First-principles data

Crystal, Space group, Case, Method, Remark, net spin magnetisation per cell [μB], Maximum spin magnetic moment on a single atom [μB]
rhombohedral Y₂Sc₅InN₈, No. 160, "neutral Sc vacancy (site 2 of 5), 48-atom simulation cell", r²SCAN, "doubtful: the moment doesn't fit the electron count, so bands are partly filled on this k-mesh", 2.125, 0.379
rhombohedral MnIn₂HfO₆, No. 146, "neutral In vacancy (site 2 of 2), 40-atom simulation cell", GGA-PBEsol, -, 17, 4.276
orthorhombic Hf₂TiGeO₈, No. 47, "neutral Hf vacancy (site 1 of 2), 36-atom simulation cell", GGA-PBEsol, "doubtful: the moment doesn't fit the electron count, so bands are partly filled on this k-mesh", 3.858, 0.556
ilmenite-type LiNbO3, R-3, "Al substituting for Li, 1 in 8", AM05, -, 1.951, 0.257